Simulation summary

ordered In0.5Ga0.5O(0001) surface (R32)
functional: r²SCAN
surface energy: 0.43 J m-2

Mn3Fe13(1 3 1) surface (Amm2)
functional: r²SCAN
surface energy: 2.35 J m-2

Ag2NiF4(1 0 0) surface (P2_1/c)
functional: r²SCAN
surface energy: 0.48 J m-2

Ba8Ca8Mo7TeF56(0 1 -1) surface (P1)
functional: r2SCAN+U
surface energy: 0.50 J m-2

TaBeB (P63/mmc), (10-13) surface
functional: r²SCAN
surface energy: 3.67 J m-2

NaAl12(0 0 1) surface (I4/mmm)
functional: r²SCAN
surface energy: 0.79 J m-2

Ag2HgSnTeSe3(1 1 1) surface (Cm)
functional: r2SCAN+rVV10
surface energy: 0.40 J m-2

VCrGeC(01-12) surface (P-3m1)
functional: r²SCAN
surface energy: 1.86 J m-2